Calculated properties

DFT-LDA predicts that a nanosheet of FePTe$_{3}$ (+4% in-plane uniaxial strain perpendicular to the shortest lattice vector, other dimensions fixed) has an IP of 5.0 eV.
GGA-PBE gives NaGe$_{2}$ (P-3m1, no. 164) a mean atomic volume of 24 A^3/atom.
PBE+D3(BJ) gives CdI2-type PtSe$_{2}$ (strained +2.25% in shear between [1-100] and [0001]) a density of states within about 0.2 eV of the Fermi energy of 0.247 states/eV per atom, a strain energy of 1.428 meV atom⁻¹ and a shear stress σ$_{s}$ of 0.998 GPa.
GGA-PBE gives NiFe$_{2}$ (I4/mmm, no. 139) (under an applied pressure of 1.5 GPa) a ΔV/V of -0.905 %.